bare Mo(110), surface Mo atom (bonded to 10 Mo, and to Hf of the adsorbate; 0.1 Å above the adsorbate-free surface's top heavy atom) beside intact adsorbed HfCp2Me2, coverage 0.89 per nm²
functional: r2SCAN on r2SCAN+rVV10 geometries
remark: partly dissociated, with a bond stretched by over 18%; at best metastable, as a reacted form is lower
initial-state Bader charge of Mo (no core hole): -0.01 e
Mo Bader charge (core-hole state, incl. hole charge): -0.45 e